Relaxed structures from a DFT study of atomic H adsorbed on Al/Ir-terminated IrAl(110) precovered with 15.6 Al per nm²

They can include metastable forms and reference structures, such as a clean host or a free molecule. Learned potentials proposed many of the starting structures, and made any amorphous part.

A slab (Al48HIr32), relaxed in rev-vdW-DF2 with the first 32 atoms held:
81
Lattice="10.4141 0 0 -3.4714 9.8185 0 0 0 22.5" pbc="T T F"
Ir 0.868 1.227 6
Al 3.471 1.227 6
Ir 6.075 1.227 6
Al 8.678 1.227 6
Al 0 3.682 6
Ir 2.603 3.682 6
Al 5.207 3.682 6
Ir 7.81 3.682 6
Ir -0.868 6.136 6
Al 1.736 6.136 6
Ir 4.339 6.136 6
Al 6.943 6.136 6
Al -1.736 8.591 6
Ir 0.868 8.591 6
Al 3.471 8.591 6
Ir 6.075 8.591 6
Al 0 0 8.126
Ir 2.603 0 8.126
Al 5.207 0 8.126
Ir 7.81 0 8.126
Ir -0.868 2.455 8.126
Al 1.736 2.455 8.126
Ir 4.339 2.455 8.126
Al 6.943 2.455 8.126
Al -1.736 4.909 8.126
Ir 0.868 4.909 8.126
Al 3.471 4.909 8.126
Ir 6.075 4.909 8.126
Ir -2.603 7.364 8.126
Al 0 7.364 8.126
Ir 2.603 7.364 8.126
Al 5.207 7.364 8.126
Ir 0.867 1.228 10.243
Ir 6.088 1.225 10.243
Ir 2.603 3.68 10.241
Ir 7.81 3.684 10.247
Ir -0.868 6.137 10.248
Ir 4.334 6.141 10.248
Ir 0.873 8.579 10.239
Ir 6.069 8.596 10.248
Al 3.467 1.226 10.256
Al 8.676 1.234 10.27
Al -0.006 3.687 10.272
Al 5.206 3.69 10.271
Al 1.728 6.132 10.265
Al 6.936 6.143 10.269
Al -1.741 8.592 10.271
Al 3.47 8.592 10.271
Al 5.159 0.028 12.297
Al 10.387 0.028 12.337
Al 1.706 2.473 12.336
Al 3.443 4.907 12.332
Al 8.641 4.938 12.346
Ir 4.352 2.442 12.433
Al 6.912 2.491 12.352
Al -0.033 7.384 12.355
Al 5.182 7.391 12.358
Ir 7.803 7.375 12.448
Ir -0.857 9.815 12.443
Ir 9.541 2.451 12.455
Ir 0.866 4.906 12.458
Ir 6.072 4.93 12.452
Ir 2.609 7.35 12.467
Ir 4.324 9.814 12.49
Al 2.829 8.942 14.467
Al 2.883 1.629 14.58
Al 4.618 3.992 14.559
Al -0.612 4.109 14.621
Al -2.321 9.026 14.583
Al 8.087 1.775 14.654
Al 1.086 6.535 14.656
Al 6.271 6.65 14.699
Al 0.241 1.678 14.832
Al 1.957 4.089 14.819
Al 7.172 4.245 14.849
Al 3.64 6.37 14.779
Al -1.556 6.576 14.814
Al 5.469 9.184 14.825
Al 5.457 1.598 14.868
Al 0.222 9.025 14.896
H 3.902 8.602 15.717

A slab (Al48HIr32), relaxed in rev-vdW-DF2 with the first 32 atoms held:
81
Lattice="10.4141 0 0 -3.4714 9.8185 0 0 0 22.5" pbc="T T F"
Ir 0.868 1.227 6
Al 3.471 1.227 6
Ir 6.075 1.227 6
Al 8.678 1.227 6
Al 0 3.682 6
Ir 2.603 3.682 6
Al 5.207 3.682 6
Ir 7.81 3.682 6
Ir -0.868 6.136 6
Al 1.736 6.136 6
Ir 4.339 6.136 6
Al 6.943 6.136 6
Al -1.736 8.591 6
Ir 0.868 8.591 6
Al 3.471 8.591 6
Ir 6.075 8.591 6
Al 0 0 8.126
Ir 2.603 0 8.126
Al 5.207 0 8.126
Ir 7.81 0 8.126
Ir -0.868 2.455 8.126
Al 1.736 2.455 8.126
Ir 4.339 2.455 8.126
Al 6.943 2.455 8.126
Al -1.736 4.909 8.126
Ir 0.868 4.909 8.126
Al 3.471 4.909 8.126
Ir 6.075 4.909 8.126
Ir -2.603 7.364 8.126
Al 0 7.364 8.126
Ir 2.603 7.364 8.126
Al 5.207 7.364 8.126
Ir 0.867 1.228 10.243
Ir 6.074 1.228 10.248
Ir 2.597 3.686 10.248
Ir 7.809 3.681 10.247
Ir -0.862 6.126 10.243
Ir 4.333 6.14 10.248
Ir 0.881 8.591 10.24
Ir 6.077 8.592 10.241
Al 3.468 1.232 10.271
Al 8.672 1.231 10.271
Al -0.007 3.682 10.27
Al 5.199 3.686 10.269
Al 1.734 6.138 10.27
Al 6.935 6.134 10.271
Al -1.736 8.596 10.256
Al 3.474 8.6 10.265
Al 10.386 0.022 12.336
Al 1.7 2.471 12.337
Al 6.903 2.481 12.347
Al -0.043 7.401 12.298
Al 5.199 7.391 12.333
Al 5.176 0.025 12.355
Ir 4.327 2.458 12.449
Al 3.437 4.923 12.357
Al 8.632 4.926 12.351
Ir -2.587 7.356 12.433
Ir -0.861 9.81 12.444
Ir 7.813 0.004 12.457
Ir -0.867 2.461 12.454
Ir 0.866 4.926 12.488
Ir 6.054 4.905 12.454
Ir 2.619 7.363 12.466
Al 1.191 6.629 14.467
Al 2.866 1.635 14.582
Al 8.071 1.663 14.619
Al 6.452 6.589 14.559
Al -2.311 9.011 14.579
Al -0.716 4.056 14.652
Al 4.5 4.146 14.699
Al 2.878 9.073 14.654
Al 0.234 1.669 14.833
Al 5.431 1.732 14.82
Al 1.842 4.057 14.818
Al 3.884 6.721 14.783
Al 5.475 9.066 14.819
Al 7.066 4.097 14.856
Al -1.424 6.594 14.868
Al 0.242 9.057 14.895
H 1.856 5.715 15.718

A slab (Al48HIr32), relaxed in rev-vdW-DF2 with the first 32 atoms held:
81
Lattice="10.4141 0 0 -3.4714 9.8185 0 0 0 22.5" pbc="T T F"
Ir 0.868 1.227 6
Al 3.471 1.227 6
Ir 6.075 1.227 6
Al 8.678 1.227 6
Al 0 3.682 6
Ir 2.603 3.682 6
Al 5.207 3.682 6
Ir 7.81 3.682 6
Ir -0.868 6.136 6
Al 1.736 6.136 6
Ir 4.339 6.136 6
Al 6.943 6.136 6
Al -1.736 8.591 6
Ir 0.868 8.591 6
Al 3.471 8.591 6
Ir 6.075 8.591 6
Al 0 0 8.126
Ir 2.603 0 8.126
Al 5.207 0 8.126
Ir 7.81 0 8.126
Ir -0.868 2.455 8.126
Al 1.736 2.455 8.126
Ir 4.339 2.455 8.126
Al 6.943 2.455 8.126
Al -1.736 4.909 8.126
Ir 0.868 4.909 8.126
Al 3.471 4.909 8.126
Ir 6.075 4.909 8.126
Ir -2.603 7.364 8.126
Al 0 7.364 8.126
Ir 2.603 7.364 8.126
Al 5.207 7.364 8.126
Ir 0.867 1.227 10.248
Ir 6.074 1.227 10.243
Ir 2.601 3.681 10.247
Ir 7.804 3.686 10.248
Ir -0.874 6.139 10.248
Ir 4.346 6.125 10.243
Ir 0.87 8.592 10.241
Ir 6.088 8.591 10.24
Al 3.465 1.231 10.271
Al 8.675 1.232 10.271
Al -0.008 3.686 10.269
Al 5.2 3.682 10.27
Al 1.728 6.134 10.271
Al 6.941 6.137 10.27
Al -1.733 8.6 10.265
Al 3.471 8.596 10.256
Al 5.18 0.022 12.336
Al 1.696 2.48 12.346
Al 6.906 2.47 12.337
Al -0.007 7.391 12.332
Al 5.165 7.4 12.297
Al 10.384 0.024 12.355
Ir 9.533 2.457 12.449
Al 3.426 4.927 12.352
Al 8.644 4.923 12.358
Ir 2.62 7.356 12.434
Ir 4.347 9.809 12.444
Ir 2.606 0.003 12.458
Ir 4.34 2.461 12.455
Ir 0.847 4.905 12.454
Ir 6.075 4.925 12.489
Ir -2.588 7.362 12.466
Al 6.396 6.626 14.467
Al 8.073 1.634 14.583
Al 2.864 1.663 14.621
Al 1.246 6.588 14.56
Al 2.898 9.012 14.581
Al -0.707 4.145 14.7
Al 4.494 4.058 14.653
Al -2.327 9.073 14.658
Al 0.225 1.731 14.816
Al 5.442 1.669 14.832
Al 1.861 4.097 14.849
Al 7.051 4.055 14.822
Al -1.323 6.72 14.78
Al 0.269 9.066 14.819
Al 3.783 6.595 14.868
Al 5.451 9.056 14.897
H 7.08 5.727 15.715

A slab (Al48HIr32), relaxed in rev-vdW-DF2 with the first 32 atoms held:
81
Lattice="10.4141 0 0 -3.4714 9.8185 0 0 0 22.5" pbc="T T F"
Ir 0.868 1.227 6
Al 3.471 1.227 6
Ir 6.075 1.227 6
Al 8.678 1.227 6
Al 0 3.682 6
Ir 2.603 3.682 6
Al 5.207 3.682 6
Ir 7.81 3.682 6
Ir -0.868 6.136 6
Al 1.736 6.136 6
Ir 4.339 6.136 6
Al 6.943 6.136 6
Al -1.736 8.591 6
Ir 0.868 8.591 6
Al 3.471 8.591 6
Ir 6.075 8.591 6
Al 0 0 8.126
Ir 2.603 0 8.126
Al 5.207 0 8.126
Ir 7.81 0 8.126
Ir -0.868 2.455 8.126
Al 1.736 2.455 8.126
Ir 4.339 2.455 8.126
Al 6.943 2.455 8.126
Al -1.736 4.909 8.126
Ir 0.868 4.909 8.126
Al 3.471 4.909 8.126
Ir 6.075 4.909 8.126
Ir -2.603 7.364 8.126
Al 0 7.364 8.126
Ir 2.603 7.364 8.126
Al 5.207 7.364 8.126
Ir 0.868 1.227 10.237
Ir 6.081 1.228 10.236
Ir 2.605 3.68 10.24
Ir -0.867 6.13 10.236
Ir 0.871 8.589 10.238
Ir 6.077 8.59 10.24
Al 3.469 1.229 10.263
Al 8.676 1.233 10.269
Al -0.007 3.682 10.269
Al 5.201 3.688 10.28
Ir 7.799 3.69 10.257
Al 1.734 6.137 10.267
Ir 4.343 6.134 10.254
Al 6.935 6.14 10.28
Al -1.738 8.593 10.263
Al 3.471 8.592 10.267
Al 5.178 0.016 12.339
Al 10.383 0.025 12.341
Al 1.702 2.476 12.341
Al 6.907 2.47 12.35
Al 8.652 4.938 12.35
Al -0.025 7.386 12.339
Ir 4.343 2.433 12.431
Ir 0.871 4.913 12.433
Al 3.439 4.917 12.358
Ir -2.582 7.367 12.431
Ir 2.61 7.359 12.449
Al 5.189 7.392 12.358
Ir -0.865 9.816 12.436
Ir 4.337 9.814 12.433
Ir -0.867 2.454 12.452
Ir 6.066 4.915 12.521
Al 2.866 1.621 14.588
Al 8.087 1.63 14.604
Al -0.577 4.105 14.604
Al 4.6 4.066 14.619
Al 1.125 6.539 14.605
Al 6.378 6.581 14.62
Al -2.309 9.031 14.588
Al 2.888 9.032 14.605
Al 1.992 4.126 14.799
Al 7.195 4.117 14.845
Al 3.661 6.616 14.796
Al 5.452 9.019 14.799
Al 0.23 1.678 14.89
Al 5.427 1.66 14.865
Al -1.492 6.603 14.865
Al 0.247 9.03 14.855
H 4.875 5.758 15.653
